DFT results

Mn<sub>2</sub>LiSbO<sub>6</sub> (R3) | r2SCAN+U | Mn–O nearest-neighbor distance 1.91 Å | Sb–O nearest-neighbor distance 1.97 Å | Li–O nearest-neighbor distance 2.05 Å
Zn<sub>8</sub>Ag<sub>4</sub>Ge (Pmm2) | DFT (r2SCAN) | Zn–Ge nearest-neighbor distance 2.44 Å | Ag–Zn nearest-neighbor distance 2.72 Å | nearest-neighbour Zn–Zn distance 2.74 Å
SrMg4ZnIn2 (R-3m) | DFT (r2SCAN) | Mg–Zn nearest-neighbor distance 2.65 Å | Mg–In nearest-neighbor distance 2.87 Å | Sr–Mg nearest-neighbor distance 3.47 Å
CuZrY (Cmcm) | DFT (r2SCAN) | Zr–Cu nearest-neighbor distance 2.72 Å | Y–Cu nearest-neighbor distance 3.01 Å
SnPt<sub>2</sub>Ca (P6<sub>3</sub>/mmc) | DFT (r2SCAN) | Pt–Sn nearest-neighbor distance 2.73 Å | Ca–Pt nearest-neighbor distance 3.02 Å
ZnSrF<sub>4</sub> (I4/mcm) | DFT (r2SCAN) | Zn–F nearest-neighbor distance 1.95 Å | Sr–F nearest-neighbor distance 2.48 Å
Sc2HfZr6 (C2/m) | DFT (r2SCAN) | Sc–Zr nearest-neighbor distance 3.14 Å | nearest-neighbour Zr–Zr distance 3.15 Å | Sc–Hf nearest-neighbor distance 3.16 Å
PdNi<sub>3</sub>TiHf<sub>2</sub>As<sub>4</sub> (Pm) | DFT (r2SCAN) | Ni–As nearest-neighbor distance 2.34 Å | Pd–As nearest-neighbor distance 2.46 Å | Hf–As nearest-neighbor distance 2.58 Å | Ti–As nearest-neighbor distance 2.65 Å
InHF (C2/m) | r2SCAN+rVV10 | nearest-neighbour H–H distance 0.75 Å | In–F nearest-neighbor distance 2.25 Å
PbCeCu2Cl8 (P-1) | r2SCAN+rVV10 | Cu–Cl nearest-neighbor distance 2.22 Å | Ce–Cl nearest-neighbor distance 2.69 Å | Pb–Cl nearest-neighbor distance 2.85 Å
TaNpLa<sub>2</sub>N<sub>6</sub> (P2<sub>1</sub>/c) | DFT (r2SCAN) | Ta–N nearest-neighbor distance 2.08 Å | Np–N nearest-neighbor distance 2.10 Å | La–N nearest-neighbor distance 2.50 Å
Cm<sub>3</sub>PS<sub>2</sub> (Immm) | DFT (r2SCAN) | nearest-neighbour distance d(Cm–P) 2.81 Å | nearest-neighbour distance d(Cm–S) 2.84 Å
La<sub>2</sub>LiAsO<sub>6</sub> (C2/m) | DFT (r2SCAN) | As–O nearest-neighbor distance 1.83 Å | Li–O nearest-neighbor distance 2.05 Å | La–O nearest-neighbor distance 2.44 Å
CoCu<sub>3</sub>Se<sub>4</sub> (P-43m) | DFT (r2SCAN) | Cu–Se nearest-neighbor distance 2.38 Å | Co–Se nearest-neighbor distance 2.39 Å
NpI<sub>4</sub>Cl (I4/m) | r2SCAN+rVV10 | Np–Cl nearest-neighbor distance 2.68 Å | Np–I nearest-neighbor distance 2.88 Å
InYbCsSe<sub>3</sub> (Cmcm) | r2SCAN+rVV10 | In–Se nearest-neighbor distance 2.56 Å | Yb–Se nearest-neighbor distance 2.95 Å | Cs–Se nearest-neighbor distance 3.64 Å
Zn<sub>2</sub>Mg<sub>15</sub>La<sub>2</sub> (R-3m) | DFT (r2SCAN) | nearest-neighbour Zn–Zn distance 2.79 Å | nearest-neighbour Mg–Mg distance 2.94 Å | La–Zn nearest-neighbor distance 3.52 Å
In<sub>6</sub>Pt<sub>5</sub>Y<sub>7</sub>Ge<sub>3</sub> (P-6) | DFT (r2SCAN) | Pt–Ge nearest-neighbor distance 2.49 Å | Pt–In nearest-neighbor distance 2.74 Å | Y–Pt nearest-neighbor distance 2.91 Å | Y–Ge nearest-neighbor distance 3.00 Å
PdGaCrO6 (P42nm) | DFT (r2SCAN) | Cr–O nearest-neighbor distance 1.86 Å | Ga–O nearest-neighbor distance 1.95 Å | Pd–O nearest-neighbor distance 1.97 Å
In<sub>3</sub>ZnLa<sub>3</sub> (C2/m) | DFT (r2SCAN) | Zn–In nearest-neighbor distance 2.76 Å | nearest-neighbour In–In distance 2.93 Å | La–In nearest-neighbor distance 3.34 Å
C<sub>24</sub>H<sub>24</sub>N<sub>2</sub>O<sub>2</sub> (P-1) | r2SCAN+rVV10 | H–N nearest-neighbor distance 1.02 Å | C–H nearest-neighbor distance 1.08 Å | C–O nearest-neighbor distance 1.24 Å | nearest-neighbour C–C distance 1.39 Å
Ba4Ti2IrO10 (Cmce) | DFT (r2SCAN) | Ti–O nearest-neighbor distance 1.79 Å | Ir–O nearest-neighbor distance 1.99 Å | Ba–O nearest-neighbor distance 2.68 Å
ThPtRa<sub>2</sub>O<sub>6</sub> (Fm-3m) | DFT (r2SCAN) | Pt–O nearest-neighbor distance 2.03 Å | Th–O nearest-neighbor distance 2.27 Å | Ra–O nearest-neighbor distance 3.05 Å
Th<sub>4</sub>CoSe<sub>2</sub>S (P2/m) | r2SCAN+rVV10 | Co–Th nearest-neighbor distance 2.72 Å | Th–S nearest-neighbor distance 2.85 Å | Th–Se nearest-neighbor distance 2.99 Å